First-principles data

Calculations on a vacancy–W defect pair (VIn–WIn) in indium gallium zinc oxide (InGaZnO4) (space group #10) (Ga and Zn ordered in rows, charge -1, spin 1/2, on the In site with 6 O at a mean 2.19 Å and the In site with 6 O at a mean 2.19 Å, about C1 symmetry, nucleus: In with 6 O at 2.09 to 2.25 Å, 3.27 Å from the atom with the most spin) with PBEsol on HSE06 geometries (remark: sensitive to the k-mesh; the isotropic part lacks core polarization) yield a ¹¹⁵In isotropic hyperfine constant of 989 MHz and an axial hyperfine parameter b for indium-115 (with A∥ = a + 2b) of 8.36 MHz. With DD-PBE0 on HSE06 geometries, we obtain for a C atom occupying an O lattice site (CO) in bixbyite In2O3 (charge +3, spin 1/2, about C1 symmetry, nucleus: In with 5 O at 2.09 to 2.14 Å, 3.64 Å from the atom with the most spin) (remark: this charge is never the stable one; the isotropic part lacks core polarization) a ¹¹⁵In isotropic hyperfine constant of 71.2 MHz and an axial hyperfine parameter b for indium-115 (with A∥ = a + 2b) of 0.96 MHz. Calculations on a Si–In defect pair (SiHf–InHf) in baddeleyite-type HfO2 (charge 0, spin 1/2, about C1 symmetry, nucleus: In with 6 O at 2.09 to 2.32 Å, part of the defect, 2.95 Å from the atom with the most spin) with PBEsol on HSE06 geometries (remark: a lower, rearranged state exists; the isotropic part lacks core polarization) yield a ¹¹⁵In isotropic hyperfine constant of -3.28 MHz and an axial hyperfine parameter b for indium-115 (with A∥ = a + 2b) of 1.48 MHz. With DD-PBE0 on HSE06 geometries, we obtain for In on the P site (InP) in ZB InP (charge +2, spin 1, about C3v symmetry, nucleus: In with 3 P at 2.52 to 2.55 Å and 1 In at 2.85 Å, 2.85 Å from the atom with the most spin, mean of 3 alike) (remark: the ground state is unsure; the isotropic part lacks core polarization) a ¹¹⁵In isotropic hyperfine constant of 71.3 MHz and an axial hyperfine parameter b for indium-115 (with A∥ = a + 2b) of 43.0 MHz.